DFT results

BrCl5Rb2Te in Cm was studied in HSE (remark: doubtful: it includes the strain energy of another functional's geometry), where its energy of mixing from Rb2TeBr6 and Rb2TeCl6 in the I4/m structure equals 1.912 meV/atom.
Br3Cl3Rb2Te in Cm was studied in r²SCAN+D3(BJ)-ATM (remark: doubtful: it includes the strain energy of another functional's geometry), where its energy of mixing from Rb2TeBr6 and Rb2TeCl6 in the I4/m structure equals 5.323 meV/atom.